According to hybrid DFT (HSE06), Pt3Al [Pm-3m] ((110) plane strained biaxially by +0.8%) (remark: without LO-TO splitting) has a highest zone-center phonon frequency of 214 cm-1. At the PET-OMAD-S (machine-learned potential) level, Rb2AuCl [Cmcm] (-1.2% [010] uniaxial strain) (remark: without LO-TO splitting) shows a highest zone-center phonon frequency of 151 cm-1. According to PET-OMAD-S (machine-learned potential), hexagonal diamond Sn (remark: without LO-TO splitting) has a highest zone-center phonon frequency of 181 cm-1. In the lab, Sn (β-Sn, I41/amd) shows a highest zone-centre phonon of 126.6 cm⁻¹ (Γ5 mode, zero-pressure value of fit to pressure data, Raman spectroscopy). At the BEEF-vdW level, Ba3Au2Zn2As4 [P-3m1] (+3% uniaxial strain along [1-100], other dimensions held) (remark: without LO-TO splitting) shows a highest zone-center phonon frequency of 188 cm-1.